MgAg8In2 (C2/m) by vdW-DF-C09 (remark: doubtful: it includes the strain energy of another functional's geometry) => ΔE$_{f}$ -0.08 eV/atom
La$_{4}$Y$_{4}$BiSb$_{3}$ (I4mm) by SevenNet-l3i5 (machine-learned potential) => ΔE$_{f}$ -0.86 eV/atom
Ta6Ru5Rh (C2/m) by PET-OMat-S (machine-learned potential) => ΔE$_{f}$ -0.37 eV/atom
BaMgO$_{2}$ (Pnma) by r²SCAN => ΔE$_{f}$ -2.79 eV/atom
BaSiSe$_{3}$ (C2/m) by vdW-DF3-opt1 (remark: doubtful: it includes the strain energy of another functional's geometry) => ΔE$_{f}$ -1.14 eV/atom
Y$_{2}$OBr$_{2}$ (C2/m) by r2SCAN+D3(BJ) => ΔE$_{f}$ -2.65 eV/atom
MgHgS$_{2}$ (R$\bar{3}$m) by GGA-PBEsol => ΔE$_{f}$ -0.75 eV/atom
HfZrI2Br2Cl2 (C2) by MACE-MPA-0 (machine-learned potential) (remark: doubtful: it includes the strain energy of another functional's geometry) => ΔE$_{f}$ -1.50 eV/atom
Ti$_{2}$Fe$_{3}$Sb$_{2}$ (R3m) by r²SCAN => ΔE$_{f}$ -0.22 eV/atom
Sr$_{2}$CaGa$_{2}$Ge$_{2}$ (Immm) by PET-OMat-S (machine-learned potential) => ΔE$_{f}$ -0.56 eV/atom
Ba2InO4 (I4/mmm) by r²SCAN => ΔE$_{f}$ -2.31 eV/atom
TaCo$_{2}$Ni (I$\bar{4}$m2) by OFR2 (remark: doubtful: it includes the strain energy of another functional's geometry) => ΔE$_{f}$ -0.23 eV/atom
CsRbK4O2Cl2 (P4/m) by r2SCAN-L => ΔE$_{f}$ -1.49 eV/atom
BaRhCu$_{2}$ (R3m) by PET-OMat-S (machine-learned potential) => ΔE$_{f}$ -0.09 eV/atom
HfZr3Ni4Ga2Sb2 (C2) by r²SCAN => ΔE$_{f}$ -0.78 eV/atom
CuPdAu$_{7}$ (P312) by HSE (remark: doubtful: it includes the strain energy of another functional's geometry) => ΔE$_{f}$ -0.06 eV/atom